[r²SCAN+rVV10 with HSE06 band edges] cubic GaN(110)/rhombohedral Bi₂Te₃(0001) stack: valence offset (film less substrate) = -0.90 eV, conduction offset (film less substrate) = 2.02 eV
[r²SCAN+rVV10] Hg₃SiS₂F₆ (P3̄m1): field gradient Vzz (Hg) = -66.9 ×10²¹ V/m², field gradient's asymmetry (Hg) = 0.29, quadrupole coupling size (Hg) = 626 MHz, highest NQR line (Hg) = 317 MHz, field gradient Vzz (Si) = 0.21 ×10²¹ V/m²
[r²SCAN with HSE06 band edges] Sr₂Bi₂O₂S₃ (C2/m), O-on-S antisite (O_S), 4i site, fractional coordinates 0.37, 0, 0.29, growth regime where this defect forms most readily: formation energy with Fermi level at valence band top (charge 0) = 1.00 eV
[HSE06 + spin-orbit coupling] In₀.₁₈₇₅Al₀.₈₁₂₅As₀.₂₅Sb₀.₇₅/Ga₀.₀₆₂₅Al₀.₉₃₇₅Sb heterostructure, coherently strained to (110)-oriented GaSb: electron barrier from the first layer into the second = -0.022 eV